AlN, Hf–H complex (Hf_Al–H_i), ground-state configuration in each charge state; r²SCAN (remark: the pair may not be bound; not checked against measurements); relaxation volume (charge +2, Fermi level at the valence band top) 10.4 Å³; relaxation volume (charge +2, Fermi level at the conduction band bottom) 23.9 Å³; slope of the formation energy with tensile biaxial strain in the (001) plane (charge +2, Fermi level at the valence band top) -56 meV/%; slope of the formation energy with tensile strain under uniaxial stress along [100] (charge +2, Fermi level at the valence band top, minimum over orientations) -25 meV/%; slope of the formation energy with tensile strain under uniaxial stress along [100] (charge +2, Fermi level at the valence band top, maximum over orientations) -18 meV/%